We ran r2SCAN meta-GGA on a substitutional boron impurity at the oxygen site in A-type lanthanum oxide (at the 1a Wyckoff position with 6 La + 6 O neighbours, average distance 2.94 Å) and found that its distance from the B atom to its nearest neighbour, La (charge -3) is 2.70 Å and its displacement of the B atom from the lattice site (charge -3) is 0.00 Å.